Computed values

Q: What does RPBE give for a threefold-coordinated Si atom (C_3≡Si•) near the interface of SiO2 on polar 4H-SiC faces (0.8 Å into the 4H-SiC from interface 1, the Si face, (0001), of 4H-SiC against SiO2, total charge 0, reaction: Si-F + H2O → Si-OH + HF) (remark: one path at one site in one model; not checked against measurements)?
A: The forward barrier height is 2.55 eV, the reverse reaction barrier is 2.20 eV and the ΔE_rxn is 0.35 eV.

Q: What does r2SCAN meta-GGA give for a threefold-coordinated Si atom with one dangling bond and three Si neighbours, near the interface between SiO2 and Si(001) (0.7 Å into the Si from interface 2, total charge 0, reaction: Si-F + H2O → Si-OH + HF) (remark: one path at one site in one model; not checked against measurements)?
A: The forward barrier height is 1.14 eV, the reverse reaction barrier is 0.89 eV and the ΔE_rxn is 0.25 eV.